At the r2SCAN level, Ti substituting for Si at the Σ3 (112)[1-10] symmetric tilt boundary in fluorite CoSi2 (solute on the Si site 3.4 Å away from the interface plane, boundary area of 1.04 nm² per solute atom) (remark: not checked against measurements) shows an energy of the segregated solute minus that of the solute on a substitutional site in bulk CoSi2 of -0.19 eV.
According to r2SCAN, Zn substituting for Si at the coincidence interface of Si-terminated CoSi2(111) with Ta-terminated WC-type TaN(0001) (substituting on the most open Si site, one solute atom per 0.86 nm², matched at 7:12 surface cells, rotated by 10.9°, TaN strained by -2.2% and -2.2%) (remark: not checked against measurements; an idealized interface, with no sites tried inside the TaN) has an energy of the segregated solute minus that of the solute on a substitutional site in bulk CoSi2 of 0.35 eV.